crystal & symmetry & method & remark & result \\
\hline
magnesium indium tin arsenide MgIn$_2$SnAs$_4$ & I-42m, No. 121 & r²SCAN+rVV10 & - & elongation of the equilibrium crystal shape 1; flatness of the equilibrium crystal habit 1.01; relative area of the most exposed facet family in the Wulff construction 50 %; average surface energy γ$_{avg}$ of the Wulff particle 0.76 J/m²; formation energy of a 5 nm nanoparticle -0.212 eV atom⁻¹; ECS sphericity 0.94 \\
hafnium platinum silicide HfPtSi & Pnma, No. 62 & r2SCAN & - & elongation of the equilibrium crystal shape 1.06; flatness of the equilibrium crystal habit 1.02; relative area of the most exposed facet family in the Wulff construction 33.8 %; average surface energy γ$_{avg}$ of the Wulff particle 2.04 J/m²; formation energy of a 5 nm nanoparticle -0.903 eV atom⁻¹; ECS sphericity 0.94 \\
K11In6Bi9 & P-1 & r²SCAN+rVV10 & - & elongation of the equilibrium crystal shape 1.2; flatness of the equilibrium crystal habit 1.02; relative area of the most exposed facet family in the Wulff construction 23 %; average surface energy γ$_{avg}$ of the Wulff particle 0.39 J/m²; formation energy of a 5 nm nanoparticle -0.360 eV atom⁻¹ \\
intermetallic Pr$_{11}$Ni$_4$In$_9$ & Cmmm, No. 65 & r²SCAN+rVV10 & - & elongation of the equilibrium crystal shape 1.04; flatness of the equilibrium crystal habit 1.01; relative area of the most exposed facet family in the Wulff construction 27 %; average surface energy γ$_{avg}$ of the Wulff particle 1.15 J/m²; formation energy of a 5 nm nanoparticle -0.330 eV atom⁻¹; ECS sphericity 0.95 \\
ScPtSn & P-62c & r²SCAN+rVV10 & - & elongation of the equilibrium crystal shape 1; flatness of the equilibrium crystal habit 1.19; average surface energy γ$_{avg}$ of the Wulff particle 1.47 J/m²; formation energy of a 5 nm nanoparticle -0.873 eV atom⁻¹; ECS sphericity 0.95 \\
silver sulfide Ag$_2$S & Cmcm, No. 63 & r²SCAN+rVV10 & with most of the surface rearranged & elongation of the equilibrium crystal shape 1.14; flatness of the equilibrium crystal habit 1.039; relative area of the most exposed facet family in the Wulff construction 37 %; average surface energy γ$_{avg}$ of the Wulff particle 0.54 J/m²; formation energy of a 5 nm nanoparticle -0.022 eV atom⁻¹; ECS sphericity 0.91 \\
intermetallic SrAu$_2$In$_2$ & Pnma, No. 62 & r²SCAN+rVV10 & - & elongation of the equilibrium crystal shape 1; flatness of the equilibrium crystal habit 1; relative area of the most exposed facet family in the Wulff construction 30 %; average surface energy γ$_{avg}$ of the Wulff particle 0.931 J/m²; formation energy of a 5 nm nanoparticle -0.447 eV atom⁻¹; ECS sphericity 0.96 \\
MnHg$_4$Te$_4$S & I-4, No. 82 & r²SCAN+rVV10 & - & elongation of the equilibrium crystal shape 1.214; flatness of the equilibrium crystal habit 1; relative area of the most exposed facet family in the Wulff construction 49 %; average surface energy γ$_{avg}$ of the Wulff particle 0.31 J/m²; formation energy of a 5 nm nanoparticle -0.154 eV atom⁻¹; ECS sphericity 0.91 \\